DFT-PBEsol predicts that NbKRb2O4 (space group I-42m, no. 121) has a mh* (harmonic average over directions) of 2.956 m0, an isotropic shear modulus μ (Hill approximation) of 9.07 GPa, a polycrystalline Young's modulus (Hill) of 24.88 GPa, an elastic stiffness coefficient c11 of 39.69 GPa and an elastic stiffness coefficient c12 of 24.99 GPa.
DFT-PBEsol predicts that a free-standing 2D crystal of MgI2 (magnesium iodide) has a mh* (harmonic average over directions) of 0.568 m0.
MGGAC predicts that BiS2 (bismuth disulfide) (space group C2/m, no. 12) (remark: doubtful) has a mh* (harmonic average over directions) of 0.495 m0.
DFT (r2SCAN) gives MgSbTe2Br (space group C2/m) a mh* (harmonic average over directions) of 0.526 m0, an isotropic shear modulus μ (Hill approximation) of 14.62 GPa, a polycrystalline Young's modulus (Hill) of 35.96 GPa, a Poisson's ratio from the Hill-averaged bulk and shear moduli of 0.230 and a polycrystalline longitudinal elastic wave velocity vl of 2.897 km/s.